First-principles data

The etch step *Zn + *SH + HCl(g) + H2O(g) → *Zn-Cl + H2O(g) + H2S(g) (HCl turning SH into H2S, with H2O as the proton's relay) on zinc-blende ZnS(110), with one H2S for each top Zn, a third of them split into SH and H (1.22 nm² cell) was studied in r2SCAN+rVV10 (remark: the reference surface relaxed to a lower form), where its Zn-Cl distance in the product between the atoms that were meant to bond equals 4.49 Å.